| compound | symmetry | case | theory | remark | result |
|---|---|---|---|---|---|
| TaNbMo8 | Cmmm | +1% biaxial strain in the (001) plane | MACE-MPA-0 (machine-learned potential) | without LO-TO splitting | ω_max(Γ) 244 1/cm |
| Nb3IrPd2 | P4/mmm, No. 123 | - | LDA | - | volume 15 Å3/atom |
| ordered Rh2Al0.5Ga0.5Si2 | C2/m, No. 12 | - | r2SCAN+rVV10 | - | mean density of states in a window of roughly ±0.4 eV centred on EF 0.235 states/eV per atom |
| Ga3BP3Bi | Amm2, No. 38 | - | PBEsol | - | formation energy from the elements -0.1 eV per atom |
| Cu2ZnSiSSe3 | Cm, No. 8 | - | PBEsol | - | calculated minimum vertical band gap 0.578 eV |
| chalcopyrite ZnSnP2 | I-42d | at 1 GPa | PET-OMat-S (machine-learned potential) | - | volume 23 Å3/atom |
| Zr5Zn | P4/mmm | - | HSE06 | - | softest optical mode frequency at q = 0 (negative if unstable) 76.51 1/cm |
| CdAlSbTe | R3m | on the lattice of ZnAlSbTe | HSE06 | - | calculated band gap 2.2 eV |
| MgSc4C2S | P-6m2, No. 187 | - | PET-OMat-S (machine-learned potential) | - | volume 18 Å3/atom |
| Ir7Zn | Fm-3m | - | PET-MAD-S 1.6 (machine-learned potential) | - | volume 14 Å3/atom |
| InGa2AsP2 | I-4m2, No. 119 | - | WC | doubtful: it includes the strain energy of another functional's geometry | formation energy from the elements -0.3 eV per atom |
| BaLa2Se3 | P-3m1 | +1.2% shear strain between [11-20] and [0001] | r²SCAN | - | softest optical mode frequency at q = 0 (negative if unstable) 71.38 1/cm |
| stannite Cu2CdSiTe4 | I-42m, No. 121 | +3% biaxial strain parallel to (110), zero out-of-plane strain | r2SCAN+D3(BJ)-ATM | - | E(ε) − E(0) 18.77 meV per atom; mean biaxial stress (tension positive) 3.390 GPa |
| TiHf2Ga | P4/mmm, No. 123 | - | r2SCAN+SOC | - | mean density of states in a window of roughly ±0.2 eV centred on EF 0.869 states/eV per atom |
| Cs3BS2O | Pm, No. 6 | - | HSE06 | doubtful: it includes the strain energy of another functional's geometry | formation energy from the elements -1.4 eV per atom |
| Pb4MgTeSe4 | I4/m, No. 87 | - | PET-OMAD-S (machine-learned potential) | - | softest optical mode frequency at q = 0 (negative if unstable) 32.96 1/cm |
| tetragonal BaMoO4 | - | +1.5% biaxial strain parallel to (001), zero out-of-plane strain | r²SCAN | - | E(ε) − E(0) 3.427 meV per atom; mean biaxial stress (tension positive) 2.096 GPa |
| Mg2CdN2 | C2/m, No. 12 | - | SevenNet-l3i5 (machine-learned potential) | - | formation energy from the elements -0.3 eV per atom |
| ordered In0.2Ga0.8N | I-4m2, No. 119 | - | r2SCAN+SOC | - | formation energy from the elements -0.5 eV per atom |
| TiMo5IrAg | Pmm2 | - | LDA | - | mean density of states in a window of roughly ±0.2 eV centred on EF 1.103 states/eV per atom |
| MgAg2SiSSe3 | Cm, No. 8 | - | PBEsol | - | calculated minimum vertical band gap 0.867 eV |
| KSbTe2 | R3m | - | r²SCAN | - | CBM effective mass 0.16 m_e |
| SrMg3SnN4 | Cm | +2.25% biaxial strain in the (001) plane | rMS-RPBEl | - | volume 15 Å3/atom |
| Mo2RhC | P63/mmc, No. 194 | - | PBEsol | - | ρ(300 K) 23 μΩ-cm |
| Mg2Cd2HgSe5 | Imm2 | - | PBEsol | - | formation energy from the elements -0.7 eV per atom |
| WNb2Al | P4/mmm, No. 123 | - | PBEsol | - | single-crystal elastic constant C13 150.9 GPa; single-crystal elastic constant C33 251.7 GPa; single-crystal elastic constant C44 92.18 GPa; direction-averaged ωp 4.027 eV; basal-plane Drude plasma energy ħω_p 4.275 eV; c-axis Drude plasma frequency 3.477 eV |
| Sc4Se3SCl4 | Fmm2, No. 42 | +2% biaxial strain parallel to (001), zero out-of-plane strain | r2SCAN+D3(BJ) | - | E(ε) − E(0) 8.075 meV per atom; mean biaxial stress (tension positive) 2.550 GPa |
| In3ScAl2Sb6 | Pmm2, No. 25 | - | HSE06 | - | CBM effective mass 0.35 m_e |
| InGeCrF6 | P3 | +0.75% uniaxial strain along [11-20] | PBEsol+DMFT | - | largest paramagnetic-state d-shell local moment at long times 2.959 Bohr magnetons; max. d-shell μ_inst 3.041 Bohr magnetons |
| Al3PSb2 | Imm2 | - | r²SCAN | - | formation energy from the elements -0.4 eV per atom |
| half-Heusler LiInGe | F-43m, No. 216 | - | PBEsol | - | mean density of states in a window of roughly ±0.2 eV centred on EF 0.040 states/eV per atom; VRH shear modulus G 36.73 GPa; Young's modulus (Voigt–Reuss–Hill average) 87.96 GPa; single-crystal elastic constant C11 90.69 GPa; single-crystal elastic constant C12 27.37 GPa; single-crystal elastic constant C44 40.55 GPa |
| AuBGeO4 | I-4, No. 82 | - | HSE06 | - | volumetric mass density 6.733 g/cc; average nearest-neighbor distance 1.644 Å; a 4.881 Å; lattice parameter c 7.131 Å; average Au-site bond length (4 nearest neighbors) 2.369 Å |